[r²SCAN+rVV10] Ba2InAsTe5 (Cmc21): minimum As–Te interatomic distance = 2.65 Å, minimum In–Te interatomic distance = 2.76 Å, minimum Ba–Te interatomic distance = 3.44 Å
[r2SCAN] ZrPt₉Zn₂ (P4/mmm): minimum Pt–Zn interatomic distance = 2.72 Å, minimum Pt–Pt interatomic distance = 2.76 Å, minimum Zr–Pt interatomic distance = 2.79 Å
[r2SCAN] Y₃Ag₄SnS₈ (R3̄m): minimum Sn–S interatomic distance = 2.73 Å, minimum Y–S interatomic distance = 2.74 Å, minimum Ag–S interatomic distance = 2.79 Å
[r2SCAN] La₃InSi (Fmm2): minimum In–Si interatomic distance = 2.96 Å, minimum In–In interatomic distance = 3.01 Å, minimum La–Si interatomic distance = 3.07 Å, minimum La–In interatomic distance = 3.21 Å
[r²SCAN+rVV10] Ca5Bi3O (I4/mcm): minimum Ca–O interatomic distance = 2.21 Å, minimum Ca–Bi interatomic distance = 3.18 Å
[r2SCAN] Ca2HgO2Br2 (C2/m): minimum Hg–O interatomic distance = 2.01 Å, minimum Ca–O interatomic distance = 2.28 Å, minimum Ca–Br interatomic distance = 3.19 Å
[r2SCAN] Ra₃In₂O₅Cl₂ (I4/mmm): minimum In–O interatomic distance = 2.07 Å, minimum Ra–O interatomic distance = 2.79 Å, minimum In–Cl interatomic distance = 3.21 Å
[r2SCAN] BaFe₂Si₂ (I4/mmm): minimum Fe–Si interatomic distance = 2.31 Å, minimum Ba–Si interatomic distance = 3.53 Å
[r²SCAN+U+rVV10] Tl₂NiBr₆ (Fm3̄m): minimum Ni–Br interatomic distance = 2.43 Å, minimum Tl–Br interatomic distance = 3.54 Å
[r²SCAN+rVV10] orthorhombic rhodium hexafluoride: minimum Rh–F interatomic distance = 1.83 Å
[r2SCAN] KEu2CuS6 (Fddd): minimum S–S interatomic distance = 2.09 Å, minimum Cu–S interatomic distance = 2.27 Å, minimum Eu–S interatomic distance = 2.81 Å, minimum K–S interatomic distance = 3.20 Å
[r2SCAN] KCa₂Fe₄As₄F₂ (I4/mmm): minimum Ca–F interatomic distance = 2.34 Å, minimum Fe–As interatomic distance = 2.42 Å, minimum K–As interatomic distance = 3.46 Å
[r2SCAN] Sc₃Zr₃MnTe₂ (P6̄2m): minimum Zr–Mn interatomic distance = 2.66 Å, minimum Zr–Te interatomic distance = 3.03 Å, minimum Sc–Te interatomic distance = 3.06 Å
[r²SCAN+rVV10] SrErInCl₆ (P3̄1c): minimum Er–Cl interatomic distance = 2.61 Å, minimum Sr–Cl interatomic distance = 2.88 Å, minimum In–Cl interatomic distance = 3.15 Å
[r2SCAN] BaIr4In2Sn4 (I-42m): minimum Ir–Sn interatomic distance = 2.58 Å, minimum Ir–In interatomic distance = 2.80 Å, minimum Ba–Sn interatomic distance = 3.44 Å
[r2SCAN] CaLaRhCu (Amm2): minimum Rh–Cu interatomic distance = 2.61 Å, minimum La–Rh interatomic distance = 2.82 Å, minimum Ca–Cu interatomic distance = 2.92 Å